Compound; Symmetry; System; Theory; Result
cubic ScN; -; -; LDA; density of states within about 0.4 eV of the Fermi level 0.042 states/eV per atom
N3 Ti1 Zr2; P-3m1; substitutional tungsten impurity at the titanium site, substitution level 1/4; rev-vdW-DF2; density of states within about 0.4 eV of the Fermi level 0.368 states/eV per atom
Pt4 Se7 Te1; Cm; -; PBE+D3(BJ); density of states within about 0.4 eV of the Fermi level 0.277 states/eV per atom
C15 HfZn2; Fd-3m; Cu substituting for Zn, 6.25% Cu; r2SCAN; density of states within about 0.4 eV of the Fermi level 0.894 states/eV per atom
tetragonal HfH2; -; neutral nitrogen interstitial, supercell of 24 atoms; optB88-vdW; density of states within about 0.4 eV of the Fermi level 0.262 states/eV per atom
Cu1 Y1; Pm-3m; -; LDA; density of states within about 0.4 eV of the Fermi level 0.711 states/eV per atom
C2 Si1 Ta1; P3m1; substitutional indium impurity at the tantalum site (site 2 of 4), dopant: In, 25%; LDA; density of states within about 0.4 eV of the Fermi level 0.255 states/eV per atom
N2 Nb1 Ta1; Pmm2; substitutional carbon impurity at the nitrogen site (next to 2 Nb and 4 Ta), dopant: C, 25%; PBEsol; density of states within about 0.4 eV of the Fermi level 0.339 states/eV per atom
Hg1 Li4 Rh2 Si1; R3m; substitutional indium impurity at the silicon site, substitution level 1/4; LDA; density of states within about 0.4 eV of the Fermi level 0.365 states/eV per atom
rock-salt YSb; -; neutral vacancy on the yttrium sublattice, supercell of 32 atoms; PBEsol; density of states within about 0.4 eV of the Fermi level 0.294 states/eV per atom
Bi1 In1 Ni3; P-6m2; substitutional gallium impurity at the indium site, substitution level 1/6; PBE; density of states within about 0.4 eV of the Fermi level 0.696 states/eV per atom
Se2 Te2 Ti1 W1; -; 2D sheet; PBE; "density of states within about 0.4 eV of the Fermi level 0.636 states/eV per atom; energy of mixing from WTiTe4 and WTiSe4 as such sheets -5.639 meV/atom"